1. AlGaIn₂N₄ in Pm, neutral N monovacancy (VN) (next to 1 Al), 32-atom supercell, elemental reference states: PBE+D4 (remark: doubtful: it includes the strain energy of another functional's geometry) ΔE_f 2.34 eV
2. AlInCu in Fmmm, (110) surface, 6.6 Å thick layer: PBE average DOS within approximately ±0.2 eV of the Fermi level 0.366 states/eV per atom
3. wurtzite indium phosphide in P6₃mc, (112̄0) surface, 8.4 Å thick layer: WC ionization energy 5.42 eV [measured: InP (F-43m): ionisation energy 5.7 eV (sum of gap and electron affinity)]
4. HfZrO₄ (HZO) in P4̄m2, La-for-Hf substitution (LaHf), 1/4 substitution: PBE calculated widest DOS gap near the Fermi level E_F 4.044 eV, calculated E_LUMO − E_HOMO 0.000 eV
5. Ni₂CoMnB₂ in Fmm2, (110) surface, 7.2 Å thick layer: PBEsol average DOS within approximately ±0.2 eV of the Fermi level 0.750 states/eV per atom, spin polarization ratio near the Fermi energy -8.40 %, maximum site-projected spin moment 3.325 μB
6. Fe₂CaP₂ in I4/mmm, (101) surface, 10.7 Å thick layer: MACE-MPA-0 (machine-learned potential) γ_surf 1.60 J/m²
7. CdSiNSb in P3m1: r²SCAN mean atomic volume 21.2 Å^3/atom
8. Al₂Sc₂SiO₈ in C2/m: SevenNet-0 (machine-learned potential) Debye temperature from elastic constants 648.0 K
9. ZnMgO₂ in P3m1, (112̄0) surface, 6.5 Å thick layer: HSE06@PBE E_vac − E_CBM 3.25 eV
10. V₂ZrHfS₈, two-dimensional structure: PBE average DOS within approximately ±0.4 eV of the Fermi level 0.442 states/eV per atom, spin polarization ratio near the Fermi energy 83.72 %, maximum site-projected spin moment 1.029 μB, alloy formation energy referenced to the corresponding HfVS₄ and ZrVS₄ sheets 0.172 meV per atom
11. ZnSiO₃ (zinc metasilicate) in C2/m, (100) surface, 17.8 Å thick layer: HSE06@PBE calculated smallest valence-to-conduction band gap at the same k-point 3.106 eV
12. Ga₄Te₂SeS, two-dimensional structure: r²SCAN (remark: doubtful) E_vac − E_CBM 3.69 eV
13. CuO (cupric oxide) in P4₂/mmc, (101) surface, 10.3 Å thick layer: PBE γ_surf 0.60 J/m²
14. trigonal potassium hexafluorogermanate, (101̄0) surface, 19.5 Å thick layer: PBEsol ionization energy 7.38 eV
15. 2H-molybdenum ditelluride, two-dimensional structure, 2-layer stack: HSE06@PBE calculated band gap 1.31 eV [measured: MoTe2 (P63/mmc): optical gap 1.1 eV (monolayer, direct)]
16. K3Mo2O7I in P63/mmc, W substituting for Mo, 1 in 4: LAK (remark: doubtful: it includes the strain energy of another functional's geometry) substitution energy -0.34 eV